Crystal & System & Functional & Remark & ²H quadrupole coupling constant C_Q [MHz] & Asymmetry parameter of the nuclear quadrupole interaction \\
\hline
a-In-Zn-O (cation ratio In:Zn = 1:5) & H atom (neighbours Zn at 1.85 Å (which has 4 O), In at 1.87 Å (4 O), In at 2.45 Å (3 O); nearest O at 2.57 and 2.58 Å) at an O vacancy holding one H (charge -1; as H on metal; the missing O was bonded to 2 In and 1 Zn; nearest metals In at 1.7 Å, Zn at 1.8 Å, In at 2.6 Å, Zn at 2.8 Å and In at 3.0 Å) & r2SCAN meta-GGA & such values missed their lab check, which had only other elements; a learned potential made the glass; it may ionize in a larger cell; metals trap two of the electrons, and in HSE06 such forms are almost never as stable as charge +1 & 0.047 & 0.30 \\